Simulation summary

Q: What does r²SCAN give for W on Ga's site with added F near the interface of amorphous SiO2 on amorphous InGaZnO4 (model 2) (2.5 Å into the amorphous InGaZnO4 from interface 1) (remark: one site in one model; includes a wider rearrangement of the stack; a lower state of another sort isn't counted; not checked against measurements)?
A: The binding energy E_b referenced to an isolated F atom, positive for a bound state, for the Fermi level at the valence band maximum of amorphous InGaZnO4 is 3.01 eV, the F binding energy with E_F at midgap of a-InGaZnO4 (free-atom reference, positive = bound) is 3.77 eV and the energy required to remove the F atom to a free atom, with the Fermi level at the CBM of amorphous InGaZnO4 is 4.52 eV.

Task: estimate the r²SCAN result for an O vacancy with added F near the interface of amorphous HfO2 on amorphous InGaZnO4 (2.0 Å into the amorphous InGaZnO4 from interface 2) (remark: one site in one model; a nearby site is lower; a lower state of another sort isn't counted; a lower structure may be missing; not checked against measurements).
Answer: binding energy E_b referenced to an isolated F atom, positive for a bound state, for the Fermi level at the valence band maximum of amorphous InGaZnO4 3.16 eV, F binding energy with E_F at midgap of a-InGaZnO4 (free-atom reference, positive = bound) 3.92 eV and energy required to remove the F atom to a free atom, with the Fermi level at the CBM of amorphous InGaZnO4 4.67 eV

Q: What does HISS give for V_O+F near the interface of Al2O3 and Ga-terminated GaAs(001) (0.1 Å into the amorphous Al2O3 from interface 1, the upper cation-terminated (001) face of GaAs against Al2O3) (remark: one site in one model; includes a wider rearrangement of the stack; not checked against measurements)?
A: The E_b(F) at constant q = +1 (vs. free F atom, E_b > 0 means bound) is 5.42 eV, the E_b(F) at constant q = 0 (vs. free F atom, E_b > 0 means bound) is 4.59 eV and the F removal energy referenced to the free atom at E_F = E_v + E_g of GaAs (positive if bound) is 5.47 eV.

Q: What does HISS give for a V_N–F complex near the HfO2/GaN(0001) interface (distance from interface 1 1.5 Å, within GaN, (0001) Ga-face in contact with HfO2) (remark: one site in one model; the defect moves or rebonds away from this site; includes a wider rearrangement of the stack; its depth differs with its charge; not checked against measurements)?
A: The F removal energy referenced to the free atom at E_F = E_v + E_g of GaN (positive if bound) is 4.20 eV.